{"compound": "a-SiO2 (4.1 OH/nm²)", "system": "band of the antisymmetric C-H stretch of CH3 bonded to Si (4 modes per cell) at the reacting site after the step O-H* + SiMe3(NEt2) → O-SiMe2(NEt2)* + CH4, simulation cell of 1.5 nm²", "method": "rev-vdW-DF2", "remark": "one small patch, and a learned potential made the glass; the product may have lower forms", "avg. bond length (stretching bonds) [angstrom]": 1.102}